Computed values

| Crystal | Symmetry | Method | Net moment [μB/atom] |
|---|---|---|---|
| InCr2SbO6 | R3 | PBE+U | 0.60 |